Simulation summary

MnP (space group No. 63); PBEsol+DMFT; largest lasting moment of a d shell in the paramagnet 0.480 μB; largest instantaneous moment of a d shell 1.949 μB; mass enhancement of the quasiparticles 1.593
Ba2LaRuO6 (space group No. 2), -0.5% biaxial strain in the (100) plane; PBEsol+DMFT (remark: not the ground state); largest lasting moment of a d shell in the paramagnet 2.380 μB; largest instantaneous moment of a d shell 2.692 μB
WMoCSi (space group No. 25); PBEsol+DMFT; largest lasting moment of a d shell in the paramagnet 0.095 μB; largest instantaneous moment of a d shell 1.724 μB; mass enhancement of the quasiparticles 1.060
K2VBr3F (space group No. 71); PBEsol+DMFT (remark: not the ground state); largest lasting moment of a d shell in the paramagnet 2.975 μB; largest instantaneous moment of a d shell 3.030 μB
Mo2Ge (space group No. 162); PBEsol+DMFT; largest lasting moment of a d shell in the paramagnet 0.084 μB; largest instantaneous moment of a d shell 1.776 μB; mass enhancement of the quasiparticles 1.110
NiIn2SnBi (space group No. 156); PBEsol+DMFT; largest lasting moment of a d shell in the paramagnet 0.053 μB; largest instantaneous moment of a d shell 0.950 μB; mass enhancement of the quasiparticles 1.089
LaScRu (space group P4/nmm); PBEsol+DMFT; largest lasting moment of a d shell in the paramagnet 0.043 μB; largest instantaneous moment of a d shell 1.466 μB; mass enhancement of the quasiparticles 1.024
Ru2O3 (space group No. 71); PBEsol+DMFT; largest lasting moment of a d shell in the paramagnet 0.381 μB; largest instantaneous moment of a d shell 1.384 μB; mass enhancement of the quasiparticles 1.510